Simulation summary

HCOO(a) → CO2(a) + H(a) on the Ru(0001) facet
functional: optB88-vdW//rev-vdW-DF2
remark: not checked against measurements
reaction energy at infinite separation of the adsorbed species: 0.33 eV

clean Mo(110) surface, reaction MoO2Cl2 → MoO2Cl* + Cl* at a full inhibitor layer of 2,2,6,6-tetramethyl-3,5-heptanedione (enol) (bound by Hthd → C11H19O2* + ½ H2; 1.3 per nm²), A = 1.54 nm² per cell
functional: optB88-vdW//r2SCAN+rVV10
remark: not checked against measurements
energy of the adsorbed products relative to the separated reactants: -4.95 eV